Na6LiP5O16 in Cc by r2SCAN+rVV10 -> ρ 2.48 g/cm3, cohesive energy per atom 4.98 eV per atom
beta-potassium bismuth sulfide by r2SCAN, of the electrons alone -> refractive index anisotropy (Δn) 0.754, n 2.633
Na9Li16Lu6Ir5 in P4/mmm by r²SCAN -> spectral width of the hyperbolic region 0.00 eV, C* (CIE L*C*h) 13, lightness index L* 92, color coordinate a* -2, CIELAB b* 13, lowest plasma energy ħω_p over all polarisations 2.93 eV
CaPoF6 in R-3 by r2SCAN+rVV10 -> V/N 16.5 Å3/atom
La2Mg in P-62m by r²SCAN -> formation energy from the elements -0.04 eV per atom
CdAlS2 in C2/m by r2SCAN+D4 -> ρ 3.45 g/cm3
SrCdBiH in P3m1 by r²SCAN -> theoretical band gap 0.83 eV
HgHSO4 in P21/c by HSE06+D3 -> magnetization M 0.00 Bohr magnetons per atom
Y2TeF4 in R-3m by HSE06 -> theoretical band gap 3.04 eV
K2NiF4-type rubidium tetrafluorozincate by HSE06 -> theoretical minimum vertical gap between the valence and conduction bands 8.05 eV
orthorhombic MgGeN2 in Pna21 by r2SCAN+rVV10 -> ρ 4.44 g/cm3, energy relative to the most stable decomposition products -258 meV per atom, cohesive energy per atom 4.66 eV per atom; vs measured: density 4.41 g/cm³ (X-ray density, X-ray powder diffraction)
LaAsO4 in I41/a by r²SCAN -> total (electronic + ionic) dielectric constant 14.5